DFT results

| compound | case | functional | remark | result |
|---|---|---|---|---|
| gaseous GaF3(NHMe2) | name: (dimethylamine)trifluorogallium | PBE0-D3(BJ)//ωB97X-D3(BJ) | not checked against measurements | ionization energy without geometry relaxation 11.64 eV; AIE (cation is a loosely bound fragment complex) 9.38 eV; adiabatic electron affinity (anion is a weakly bound complex of fragments) 0.43 eV; vertical electron detachment energy of the weakly bound anionic fragment complex 3.58 eV |
| gaseous TaF4(OSiMe3) | name: tetrafluoro(trimethylsiloxo)tantalum | r2SCAN-D4//ωB97X-D3(BJ) | not checked against measurements | ionization energy without geometry relaxation 10.58 eV; adiabatic ionisation energy to the rearranged cation 9.41 eV; adiabatic electron affinity EA_ad 0.65 eV; anion VDE 2.04 eV |
| gaseous phenol | - | B2GP-PLYP-D3(BJ)//ωB97X-D3(BJ) | - | ionization energy without geometry relaxation 8.62 eV; first adiabatic ionization energy 8.42 eV |
| gaseous GeMe3(NHtBu) | name: (tert-butylamino)trimethylgermane | r2SCAN-D4//ωB97X-D3(BJ) | not checked against measurements | ionization energy without geometry relaxation 7.72 eV; first adiabatic ionization energy 7.26 eV |
| gaseous LuI2 | name: lutetium diiodide | PBE0-D3(BJ)//ωB97X-D3(BJ) | not checked against measurements | ionization energy without geometry relaxation 6.89 eV; first adiabatic ionization energy 6.78 eV; adiabatic electron affinity EA_ad 1.80 eV |
| gaseous GaMe2(NMe2) | name: (dimethylamido)dimethylgallium | PBE0-D3(BJ)//ωB97X-D3(BJ) | - | ionization energy without geometry relaxation 7.74 eV |
| gaseous GeFBr2 | name: dibromofluorogermyl radical | ωB97M-V//ωB97X-D3(BJ) | not checked against measurements | ionization energy without geometry relaxation 9.63 eV; first adiabatic ionization energy 8.56 eV; EA_v 3.00 eV; adiabatic electron affinity EA_ad 3.86 eV; anion VDE 4.39 eV |
| gaseous AlF(NH2)2 | name: diamidofluoroaluminium | ωB97M-V//ωB97X-D3(BJ) | - | ionization energy without geometry relaxation 9.81 eV |
| gaseous HfCl4(PMe3) | name: tetrachloro(trimethylphosphine)hafnium | r2SCAN-D4//ωB97X-D3(BJ) | not checked against measurements | ionization energy without geometry relaxation 8.98 eV; first adiabatic ionization energy 8.20 eV; EA_v 0.42 eV; adiabatic electron affinity EA_ad 0.81 eV; anion VDE 1.50 eV |
| gaseous FeO(OH)2 | name: dihydroxooxoiron | CCSD(T)//ωB97X-D3(BJ) | not checked against measurements | ionization energy without geometry relaxation 10.38 eV; EA_v 2.21 eV; adiabatic electron affinity EA_ad 2.74 eV; anion VDE 3.47 eV |
| gaseous Rh(OAc)2 | name: bis(acetato)rhodium | PBE0-D3(BJ)//ωB97X-D3(BJ) | not checked against measurements | ionization energy without geometry relaxation 8.64 eV; EA_v 1.41 eV; adiabatic electron affinity EA_ad 1.51 eV; anion VDE 1.67 eV |
| gaseous AlHBr | name: bromohydridoaluminium | ωB97M-V//ωB97X-D3(BJ) | not checked against measurements | ionization energy without geometry relaxation 8.08 eV; EA_v 1.29 eV; adiabatic electron affinity EA_ad 1.77 eV; anion VDE 2.13 eV |
| gaseous InMe2(OH) | name: hydroxodimethylindium | CCSD(T)//ωB97X-D3(BJ) | not checked against measurements | ionization energy without geometry relaxation 9.68 eV; first adiabatic ionization energy 8.70 eV; adiabatic electron affinity EA_ad 0.44 eV; anion VDE 1.22 eV |
| gaseous W(OH)4 | name: tetrahydroxotungsten | CCSD(T)//ωB97X-D3(BJ) | not checked against measurements | ionization energy without geometry relaxation 7.33 eV; first adiabatic ionization energy 6.74 eV; adiabatic electron affinity EA_ad 0.89 eV; anion VDE 1.47 eV |
| gaseous LaH | name: lanthanum monohydride | r2SCAN-D4//ωB97X-D3(BJ) | not checked against measurements; not a one-electron transition, so may not be a spectrum's first strong band | ionization energy without geometry relaxation 5.65 eV |
| gaseous Ge(NHMe)(NEtMe) | name: (ethylmethylamido)(methylamido)germanium | ωB97M-V//ωB97X-D3(BJ) | not checked against measurements | ionization energy without geometry relaxation 7.93 eV; first adiabatic ionization energy 7.45 eV |
| gaseous IrCp(CO)(NCMe) | name: (acetonitrile)(carbonyl)(cyclopentadienyl)iridium | PBE0-D3(BJ)//ωB97X-D3(BJ) | not checked against measurements | ionization energy without geometry relaxation 6.15 eV; first adiabatic ionization energy 6.04 eV; adiabatic electron affinity (anion is a weakly bound complex of fragments) 0.42 eV; vertical electron detachment energy of the weakly bound anionic fragment complex 2.19 eV |
| gaseous Hf(OMe)2 | name: dimethoxohafnium | ωB97M-V//ωB97X-D3(BJ) | not checked against measurements | ionization energy without geometry relaxation 6.79 eV; first adiabatic ionization energy 6.32 eV; adiabatic electron affinity EA_ad 0.10 eV; anion VDE 0.27 eV |
| gaseous BMeBr | name: bromo(methyl)boron | B2GP-PLYP-D3(BJ)//ωB97X-D3(BJ) | not checked against measurements | ionization energy without geometry relaxation 7.91 eV; EA_v 0.24 eV; adiabatic electron affinity EA_ad 0.69 eV; anion VDE 1.37 eV |
| gaseous GeMe2(NMe2) | name: (dimethylamido)dimethylgermanium | ωB97M-V//ωB97X-D3(BJ) | not checked against measurements | ionization energy without geometry relaxation 6.68 eV; first adiabatic ionization energy 5.68 eV; EA_v 0.58 eV; adiabatic electron affinity EA_ad 1.32 eV; anion VDE 2.10 eV |
| gaseous Zr(OMe)4(OH2) | name: aquatetramethoxozirconium | B2GP-PLYP-D3(BJ)//ωB97X-D3(BJ) | not checked against measurements | ionization energy without geometry relaxation 9.66 eV; first adiabatic ionization energy 8.33 eV |
| gaseous Si(allyl)Cl3 | name: (allyl)trichlorosilane | CCSD(T)//ωB97X-D3(BJ) | not checked against measurements | ionization energy without geometry relaxation 9.97 eV; first adiabatic ionization energy 9.38 eV; adiabatic electron affinity EA_ad 0.31 eV; anion VDE 2.55 eV |
| gaseous GaMe(OMe)2 | name: dimethoxo(methyl)gallium | B2GP-PLYP-D3(BJ)//ωB97X-D3(BJ) | not checked against measurements | ionization energy without geometry relaxation 9.96 eV; adiabatic ionisation energy to the rearranged cation 8.53 eV; adiabatic electron affinity EA_ad 0.24 eV; anion VDE 1.38 eV |
| gaseous Mg(NEt2)(OH) | name: (diethylamido)(hydroxo)magnesium | B2GP-PLYP-D3(BJ)//ωB97X-D3(BJ) | not checked against measurements | ionization energy without geometry relaxation 7.41 eV; first adiabatic ionization energy 7.19 eV; adiabatic electron affinity EA_ad 0.23 eV; anion VDE 0.96 eV |
| gaseous Al(NEtMe)2 | name: bis(ethylmethylamido)aluminium | r2SCAN-D4//ωB97X-D3(BJ) | not checked against measurements | ionization energy without geometry relaxation 7.10 eV; first adiabatic ionization energy 5.72 eV; EA_v 0.61 eV; adiabatic electron affinity EA_ad 1.06 eV; anion VDE 1.37 eV |
| gaseous AlH2(iBu) | name: dihydrido(isobutyl)aluminium | r2SCAN-D4//ωB97X-D3(BJ) | this method's mean absolute error is over its lab check's limit | ionization energy without geometry relaxation 9.27 eV |
| gaseous MoBr2(CO)2 | name: dibromodicarbonylmolybdenum | CCSD(T)//ωB97X-D3(BJ) | not checked against measurements | ionization energy without geometry relaxation 8.44 eV; first adiabatic ionization energy 8.23 eV; EA_v 2.61 eV; adiabatic electron affinity EA_ad 3.06 eV; anion VDE 3.36 eV |
| gaseous SbOCl3 | name: trichlorooxoantimony | B2GP-PLYP-D3(BJ)//ωB97X-D3(BJ) | not checked against measurements | ionization energy without geometry relaxation 10.97 eV; first adiabatic ionization energy 10.31 eV; EA_v 1.79 eV; adiabatic electron affinity EA_ad 3.04 eV; anion VDE 4.13 eV |
| gaseous Ga(CH2tBu)Cl2 | name: dichloro(neopentyl)gallium | PBE0-D3(BJ)//ωB97X-D3(BJ) | - | ionization energy without geometry relaxation 9.98 eV |
| gaseous NHSiMe3 | name: trimethylsilylaminyl radical | CCSD(T)//ωB97X-D3(BJ) | not checked against measurements | ionization energy without geometry relaxation 9.74 eV; adiabatic ionisation energy to the rearranged cation 5.68 eV; EA_v 1.44 eV; anion VDE 2.27 eV |
| gaseous CH2FCH2 | name: 2-fluoroethyl radical | r2SCAN-D4//ωB97X-D3(BJ) | not checked against measurements | ionization energy without geometry relaxation 9.33 eV; adiabatic ionisation energy to the rearranged cation 7.77 eV; EA_v -0.12 eV; adiabatic electron affinity (anion is a weakly bound complex of fragments) 1.55 eV; vertical electron detachment energy of the weakly bound anionic fragment complex 3.60 eV |
| gaseous Mg(OMe) | name: methoxomagnesium | CCSD(T)//ωB97X-D3(BJ) | not checked against measurements | ionization energy without geometry relaxation 7.41 eV; first adiabatic ionization energy 7.32 eV; EA_v 1.13 eV; adiabatic electron affinity EA_ad 1.21 eV; anion VDE 1.27 eV |